Relaxed structures from a DFT study of H on P's site in In4AsP3 (P-43m)

They can include metastable forms and reference structures, such as a clean host or a free molecule. Learned potentials proposed many of the starting structures, and made any amorphous part.

A periodic cell (As6HIn24P17, charge -2), relaxed in r2SCAN+rVV10 with forces of up to 0.28 eV/Å left:
48
Lattice="-5.9341 -5.9341 5.9341 -5.9341 5.9341 5.9341 -5.9341 0 -11.8683" pbc="T T T"
In -7.39 -1.39 -10.318
P -8.743 0.171 -8.79
In -10.228 -1.451 -7.455
In -7.18 1.961 -7.378
P -8.81 -2.972 -5.986
As -11.863 -0.084 -5.89
As -5.953 0.036 -5.926
As -11.763 -5.731 -5.771
P -8.984 2.978 -5.836
In -7.45 -1.476 -4.42
In -10.357 1.432 -4.341
In -10.437 -3.884 -4.175
H -13.14 -2.897 -3.254
P -14.805 -0.029 -2.97
P -6.015 2.948 -3.018
P -11.853 2.98 -2.963
P -9.021 -0.177 -2.861
P -2.917 -0.03 -2.94
In -10.651 -2.149 -1.674
In -7.435 -4.443 -1.468
In -4.41 -1.537 -1.496
In -7.498 1.432 -1.544
In -13.303 1.464 -1.502
In -10.355 4.484 -1.509
In -16.307 -1.422 -1.402
As -11.784 -0.154 -0.111
As -5.903 0.015 0.017
P -8.893 2.967 -0.022
P -8.873 -2.993 0.052
In -10.385 1.471 1.439
In -10.334 -4.461 1.535
In -7.424 -1.499 1.513
In -13.449 -1.404 1.502
In -7.413 4.39 1.508
In -4.364 1.507 1.553
P -5.872 -2.933 2.98
P -8.899 0.022 2.966
P -14.89 0.114 2.958
P -11.856 2.943 2.96
P -5.899 2.985 3.021
In -10.426 -1.523 4.347
In -7.378 -4.439 4.445
In -7.407 1.49 4.475
P -8.984 -2.995 5.818
As -11.827 -0.008 5.951
P -8.839 3.007 5.98
In -7.514 -1.645 7.385
In -10.311 1.517 7.465
